Computed values

C8H10MnN4O6 (P21/c, #14); r²SCAN+rVV10; electrons per atom (filled shells, Mn 3d): 5.2; band centre from the valence band top (filled shells, Mn 3d): -1.78 eV; electrons per atom (filled shells, C 2p): 2.4; band centre from the valence band top (filled shells, C 2p): -6.09 eV; electrons per atom (filled shells, O 2p): 4.8; band centre from the valence band top (filled shells, O 2p): -5.01 eV
ZrHfGe2 (Pmc21, #26); r²SCAN; electrons per atom (filled shells, Hf 5d): 3.2; band centre from the Fermi level (filled shells, Hf 5d): -2.66 eV; electrons per atom (filled shells, Zr 4d): 3.2; band centre from the Fermi level (filled shells, Zr 4d): -2.51 eV; electrons per atom (filled shells, Ge 4s): 1.3; band centre from the Fermi level (filled shells, Ge 4s): -9.65 eV
Pb2CdNpO6 (P21/c); r²SCAN+U; electrons per atom (filled shells, Np 6d): 1.7; band centre from the valence band top (filled shells, Np 6d): -3.79 eV; electrons per atom (filled shells, Np 5f): 3.6; band centre from the valence band top (filled shells, Np 5f): -1.50 eV; electrons per atom (filled shells, O 2p): 4.8; band centre from the valence band top (filled shells, O 2p): -2.24 eV
SrCuAgGe2 (I-4m2); r²SCAN; electrons per atom (filled shells, Ge 4p): 3.4; band centre from the Fermi level (filled shells, Ge 4p): -2.71 eV
Al3PtY3Si2 (P-62m, #189); r²SCAN; electrons per atom (filled shells, Si 3p): 3.0; band centre from the Fermi level (filled shells, Si 3p): -3.17 eV
CaLa2Rh4Sb3 (P-4m2); r²SCAN; electrons per atom (filled shells, Sb 5s): 1.5; band centre from the Fermi level (filled shells, Sb 5s): -10.16 eV; electrons per atom (filled shells, Sb 5p): 3.5; band centre from the Fermi level (filled shells, Sb 5p): -3.65 eV
FeLaGe2 (P-1, #2); r²SCAN; electrons per atom (filled shells, La 5d): 2.2; band centre from the Fermi level (filled shells, La 5d): -2.60 eV; electrons per atom (filled shells, La 4f): 0.2; band centre from the Fermi level (filled shells, La 4f): -1.67 eV; electrons per atom (filled shells, Fe 3d): 6.8; band centre from the Fermi level (filled shells, Fe 3d): -2.48 eV
Fe4NiZnO8 (R3m, #160); r²SCAN+U; electrons per atom (filled shells, Zn 3d): 9.9; band centre from the valence band top (filled shells, Zn 3d): -4.63 eV; electrons per atom (filled shells, Ni 3d): 8.2; band centre from the valence band top (filled shells, Ni 3d): -2.54 eV; electrons per atom (filled shells, Fe 3d): 5.7; band centre from the valence band top (filled shells, Fe 3d): -5.94 eV
NbV3W2 (Cmmm); r²SCAN; electrons per atom (filled shells, Nb 4d): 4.4; band centre from the Fermi level (filled shells, Nb 4d): -1.87 eV; electrons per atom (filled shells, V 3d): 3.9; band centre from the Fermi level (filled shells, V 3d): -1.48 eV; electrons per atom (filled shells, W 5d): 5.0; band centre from the Fermi level (filled shells, W 5d): -2.15 eV
Sr2Eu2Bi2O (I4/mmm); r²SCAN+rVV10; electrons per atom (filled shells, Eu 5d): 1.4; band centre from the Fermi level (filled shells, Eu 5d): -3.55 eV; electrons per atom (filled shells, Eu 4f): 6.9; band centre from the Fermi level (filled shells, Eu 4f): -0.41 eV; electrons per atom (filled shells, Bi 6s): 1.7; band centre from the Fermi level (filled shells, Bi 6s): -10.95 eV
Ga10PdSr3O20 (C2/m, #12); r²SCAN; electrons per atom (filled shells, Pd 4d): 7.9; band centre from the valence band top (filled shells, Pd 4d): -3.40 eV; electrons per atom (filled shells, Ga 4s): 0.5; band centre from the valence band top (filled shells, Ga 4s): -5.80 eV; electrons per atom (filled shells, Ga 4p): 0.8; band centre from the valence band top (filled shells, Ga 4p): -3.55 eV
Pd2AgTe2 (C2/m, #12); r²SCAN; electrons per atom (filled shells, Ag 4d): 9.8; band centre from the Fermi level (filled shells, Ag 4d): -4.68 eV; electrons per atom (filled shells, Pd 4d): 9.3; band centre from the Fermi level (filled shells, Pd 4d): -3.06 eV; electrons per atom (filled shells, Te 5s): 1.8; band centre from the Fermi level (filled shells, Te 5s): -11.82 eV
RhNiF6 (R-3, #148); r²SCAN+U; electrons per atom (filled shells, Ni 3d): 8.1; band centre from the valence band top (filled shells, Ni 3d): -2.49 eV; electrons per atom (filled shells, Rh 4d): 6.6; band centre from the valence band top (filled shells, Rh 4d): -3.14 eV; electrons per atom (filled shells, F 2p): 5.6; band centre from the valence band top (filled shells, F 2p): -3.87 eV
C12H18N4NiO3 (P-1); r²SCAN+rVV10; electrons per atom (filled shells, N 2p): 3.5; band centre from the valence band top (filled shells, N 2p): -5.04 eV; electrons per atom (filled shells, H 1s): 0.6; band centre from the valence band top (filled shells, H 1s): -5.91 eV; electrons per atom (filled shells, Ni 3d): 8.5; band centre from the valence band top (filled shells, Ni 3d): -1.20 eV
Pd4Cu3YO12 (Im-3, #204); r²SCAN+U; electrons per atom (filled shells, O 2p): 4.9; band centre from the Fermi level (filled shells, O 2p): -4.22 eV
Ru2CaSrSi4 (Pm, #6); r²SCAN; electrons per atom (filled shells, Ru 4d): 7.7; band centre from the Fermi level (filled shells, Ru 4d): -2.59 eV; electrons per atom (filled shells, Si 3p): 3.0; band centre from the Fermi level (filled shells, Si 3p): -3.27 eV
Pd6IrTa2 (C2/m, #12); r²SCAN; electrons per atom (filled shells, Ta 5d): 3.7; band centre from the Fermi level (filled shells, Ta 5d): -3.37 eV; electrons per atom (filled shells, Ir 5d): 8.0; band centre from the Fermi level (filled shells, Ir 5d): -3.32 eV; electrons per atom (filled shells, Pd 4d): 9.2; band centre from the Fermi level (filled shells, Pd 4d): -3.35 eV
Cr2Hf (P63/mmc, #194); r²SCAN; electrons per atom (filled shells, Hf 5d): 3.0; band centre from the Fermi level (filled shells, Hf 5d): -1.75 eV; electrons per atom (filled shells, Cr 3d): 5.1; band centre from the Fermi level (filled shells, Cr 3d): -1.67 eV
ScYO2Te (P21/m, #11); r²SCAN; electrons per atom (filled shells, Y 4d): 1.4; band centre from the valence band top (filled shells, Y 4d): -4.34 eV; electrons per atom (filled shells, Sc 3d): 1.3; band centre from the valence band top (filled shells, Sc 3d): -4.38 eV; electrons per atom (filled shells, O 2p): 4.9; band centre from the valence band top (filled shells, O 2p): -4.64 eV
IrNbCa (P4/nmm, #129); r²SCAN; electrons per atom (filled shells, Nb 4d): 4.4; band centre from the Fermi level (filled shells, Nb 4d): -2.74 eV; electrons per atom (filled shells, Ir 5d): 8.0; band centre from the Fermi level (filled shells, Ir 5d): -3.30 eV
TiAmCdSbO7 (Imma, #74); r²SCAN; electrons per atom (filled shells, Ti 3d): 1.9; band centre from the valence band top (filled shells, Ti 3d): -5.46 eV; electrons per atom (filled shells, Sb 5s): 0.6; band centre from the valence band top (filled shells, Sb 5s): -10.26 eV; electrons per atom (filled shells, Sb 5p): 1.0; band centre from the valence band top (filled shells, Sb 5p): -6.95 eV
Rh6ScSb4 (P-6m2, #187); r²SCAN; electrons per atom (filled shells, Sc 3d): 1.7; band centre from the Fermi level (filled shells, Sc 3d): -2.32 eV; electrons per atom (filled shells, Rh 4d): 8.5; band centre from the Fermi level (filled shells, Rh 4d): -2.69 eV; electrons per atom (filled shells, Sb 5s): 1.5; band centre from the Fermi level (filled shells, Sb 5s): -10.69 eV
Ti2PdPt (Cmmm); r²SCAN; electrons per atom (filled shells, Ti 3d): 2.8; band centre from the Fermi level (filled shells, Ti 3d): -2.01 eV; electrons per atom (filled shells, Pd 4d): 9.2; band centre from the Fermi level (filled shells, Pd 4d): -3.88 eV; electrons per atom (filled shells, Pt 5d): 8.9; band centre from the Fermi level (filled shells, Pt 5d): -4.19 eV
AlNaCs2H6 (R-3m, #166); r²SCAN; electrons per atom (filled shells, Cs 5p): 6.0; band centre from the valence band top (filled shells, Cs 5p): -7.76 eV; electrons per atom (filled shells, Al 3p): 2.2; band centre from the valence band top (filled shells, Al 3p): -2.20 eV; electrons per atom (filled shells, H 1s): 1.4; band centre from the valence band top (filled shells, H 1s): -1.61 eV
GaSrBa2 (P4/mmm, #123); r²SCAN; electrons per atom (filled shells, Ba 5p): 6.0; band centre from the Fermi level (filled shells, Ba 5p): -14.29 eV; electrons per atom (filled shells, Ga 4s): 1.8; band centre from the Fermi level (filled shells, Ga 4s): -5.62 eV; electrons per atom (filled shells, Ga 4p): 3.0; band centre from the Fermi level (filled shells, Ga 4p): -0.99 eV
NpIn2LiBr6 (P21/c, #14); r²SCAN+U; electrons per atom (filled shells, In 5s): 2.0; band centre from the valence band top (filled shells, In 5s): -2.42 eV; electrons per atom (filled shells, In 5p): 0.8; electrons per atom (filled shells, Np 6d): 1.7; electrons per atom (filled shells, Np 5f): 4.2; band centre from the valence band top (filled shells, Np 5f): -0.36 eV
YbGeF7 (P21, #4); r²SCAN; electrons per atom (filled shells, Ge 4p): 0.7; band centre from the valence band top (filled shells, Ge 4p): -5.39 eV; electrons per atom (filled shells, F 2p): 5.6; band centre from the valence band top (filled shells, F 2p): -2.96 eV
InZnON (Pmc21, #26); r²SCAN; electrons per atom (filled shells, Zn 3d): 9.9; band centre from the valence band top (filled shells, Zn 3d): -5.16 eV; electrons per atom (filled shells, In 5s): 0.7; band centre from the valence band top (filled shells, In 5s): -5.56 eV; electrons per atom (filled shells, In 5p): 0.9; band centre from the valence band top (filled shells, In 5p): -3.52 eV
CrTa3Se6 (P6322); r²SCAN; electrons per atom (filled shells, Cr 3d): 4.8; band centre from the Fermi level (filled shells, Cr 3d): -2.77 eV; electrons per atom (filled shells, Ta 5d): 4.0; band centre from the Fermi level (filled shells, Ta 5d): -3.16 eV; electrons per atom (filled shells, Se 4p): 4.4; band centre from the Fermi level (filled shells, Se 4p): -4.20 eV
Y4Ca2Sb3N2 (I4/mmm, #139); r²SCAN+rVV10; electrons per atom (filled shells, N 2p): 4.3; band centre from the Fermi level (filled shells, N 2p): -3.14 eV
AgGdRaSe3 (Cmcm, #63); r²SCAN+rVV10; electrons per atom (filled shells, Ag 4d): 9.8; band centre from the valence band top (filled shells, Ag 4d): -3.87 eV; electrons per atom (filled shells, Gd 5d): 1.9; electrons per atom (filled shells, Gd 4f): 7.1; band centre from the valence band top (filled shells, Gd 4f): -4.87 eV; electrons per atom (filled shells, Se 4p): 5.0
beta-AgIO3; r²SCAN+rVV10; electrons per atom (filled shells, Ag 4d): 9.9; band centre from the valence band top (filled shells, Ag 4d): -1.61 eV; electrons per atom (filled shells, I 5p): 2.2; band centre from the valence band top (filled shells, I 5p): -5.76 eV; electrons per atom (filled shells, O 2p): 4.9; band centre from the valence band top (filled shells, O 2p): -3.28 eV